DFT results

surface dissociation step AlH₂(CH₂CHCH₂)* + * → AlH(CH₂CHCH₂)* + H* on Al/Ni-terminated NiAl(110) by harmonic transition-state theory on r²SCAN+rVV10//rev-vdW-DF2 (remark: the same calculation in rev-vdW-DF2 missed its lab check on barriers) → log10 k_f(200 °C) in s⁻¹ 13.0, log10 k_f(300 °C) in s⁻¹ 13.1, log10 k_f(400 °C) in s⁻¹ 13.1, log10 of the site-normalized backward rate constant in s⁻¹ at unit coverages, 300 °C 10.1, base-10 logarithm of the reactive sticking coefficient at 300 °C 0.0
polar orthorhombic (Pca21) Hf0.5Zr0.5O2 with Y on 6.25% of the cation sites and compensating vacancies on 1.56% of the O sites, (001) film at -1% biaxial strain, one quasi-random Hf15Zr15Y2O63 cell, lowest unconstrained path found for polarization reversal in 32 formula units by PBEsol (remark: not checked against measurements) → barrier height for polarization switching 29.8 meV per formula unit
gas-phase DEA channel Pt(CO)₂(OH₂) + e⁻ → Pt(CO)₂⁻ + H₂O by B2GP-PLYP-D3(BJ)//ωB97X-D3(BJ) (remark: not checked against measurements) → 0 K thermochemical limit for the reaction -0.76 eV
near-interfacial C_i defect in the SiO₂-on-4H-SiC(1-100) structure, 1.1 Å into the amorphous SiO2 from interface 1, bonded to 1 C + 1 O at charge +2, bonded to 1 O + 2 Si at charge -2 by HISS (remark: one site in one model; one charge is only metastable; includes a wider rearrangement of the stack; the defect moves or rebonds away from this site; the same calculation in HSE06 missed its lab check) → thermodynamic charge-state transition energy (-1/-2) measured from the valence band top of 4H-SiC 4.07 eV
pair of bare W(110) and, as its reference, amorphous SiO₂ with 4.1 OH/nm², initial uptake of tetrakis(dimethylamido)zirconium after the inhibitor (dimethylamino)trimethylsilane (100 Pa; a layer with a one-molecule gap in each cell wherever it stays), under 10 Pa of precursor by transition-state theory on rev-vdW-DF2//r²SCAN+rVV10 (no better than guessing on published processes) (remark: this method missed its lab check on sticking probabilities; first steps on ideal surfaces, not a film's selectivity; one patch of a glass that a learned potential made; the slab has a lower form; this approach missed its lab check on selectivity; uptake on SiO2 is rough) → log10 of the W(110)/SiO₂ uptake rate ratio at 150 °C 6.7, log10 of the W(110)/SiO₂ uptake rate ratio at 250 °C 7.2
clean C54-TiSi₂(001), reaction aniline → NHPh* + H* (by N-H scission, with further changes of bonds), 1.57 nm² supercell by r²SCAN+rVV10 (remark: other bonds change too; the slab has a lower form) → d_TS(N–H) of the bond cleaved in the reaction 1.41 Å, lower limit on the imaginary-mode wavenumber at the TS 1068 cm^-1, zero-point energy correction to the transition-state energy relative to the separated reactants -0.16 eV
clean (110) surface of tungsten, (cyclopentadienyl)tris(dimethylamido)hafnium adsorbed on a full inhibitor layer of (dimethylamino)trimethylsilane (bound by SiMe3(NMe2) → SiC5H14N* + ½ H2; 2.0 per nm²), 1.48 nm² supercell by transition-state theory on optB88-vdW//r²SCAN+rVV10 (remark: not checked against measurements; with estimated vibrations) → decadic logarithm of the molecular desorption rate constant in s⁻¹ at 150 °C 9.7, decadic logarithm of the molecular desorption rate constant in s⁻¹ at 250 °C 11.5, decadic logarithm of the molecular desorption rate constant in s⁻¹ at 350 °C 12.7
aqueous half-reaction [VOF3(H2O)2] + H⁺ + e⁻ ⇌ [VF3(OH)(H2O)2] by r²SCAN-D4/SMD//B3LYP-D4 with 12 explicit outer waters (remark: the method's mean absolute error on like measurements is 0.30 V; a species often fell apart among outer waters) → standard potential E° vs. SHE 0.25 V